DFT results

With r²SCAN+rVV10, we obtain for the band of the symmetric N-H stretch of NH2 bonded to Si (2 modes per cell) at the reacting site after the step N-H* + HfCl4 → N-HfCl3* + HCl on Si(100)-(2×1) with 0.5 ML NH<sub>2</sub> and 0.5 ML H (one of each on every dimer, NH<sub>2</sub> all on one side of the row) (1.2 nm² cell) (remark: not checked against measurements; this method's intensities are noisy on Si and Ge, and weak ones by twofold or more; the product may have lower forms) an IR intensity per cell from the dynamic dipole normal to the surface of 5.1 km/mol.
With r²SCAN+rVV10, we obtain for the band of the bend of OH bonded to Si (2 modes per cell) at the reacting site after the step O-MoCl4* + H2O → O-MoCl3(OH)* + HCl (earlier: MoCl5 binds at O-H and loses Cl as HCl) on α-cristobalite SiO2(101) with 4.9 single silanols per nm² (1.6 nm² cell) (remark: not checked against measurements; the product may have lower forms) an IR intensity per cell from the dynamic dipole normal to the surface of 180 km/mol.